Simulation summary

r2SCAN+rVV10 gives a free-standing (110) film of 10 cation layers cut from zinc blende (F-43m) GaN (indexed on a 4.5 × 4.5 × 4.5 Å cell, 2×2 cell, with 3 HF taken up on each face per 57 Å² cell) (remark: not checked against measurements) a mean bond length of F bound to 1 cation (at the surface) of 1.79 Å, a mean Bader charge of F bound to 1 cation (at the surface) of -0.75 e, a mean bond length of N bound to 3 cations (at the surface) of 1.86 Å, a mean Bader charge of N bound to 3 cations (at the surface) of -1.49 e, a mean bond length of NH bound to 3 cations (at the surface) of 1.94 Å and a mean Bader charge of NH bound to 3 cations (at the surface) of -1.03 e.
r2SCAN+rVV10 predicts that a free-standing (111) film of 5 cation layers cut from cubic (fluorite, Fm-3m) CeO2 (with 3 HF taken up on each face per 51 Å² cell) (remark: not checked against measurements) has a mean bond length of F bound to 1 cation (at the surface) of 2.14 Å, a mean Bader charge of F bound to 1 cation (at the surface) of -0.70 e, a mean bond length of F bound to 3 cations (at the surface) of 2.41 Å, a mean Bader charge of F bound to 3 cations (at the surface) of -0.76 e, a mean bond length of O bound to 3 cations (at the surface) of 2.25 Å and a mean Bader charge of O bound to 3 cations (at the surface) of -1.12 e.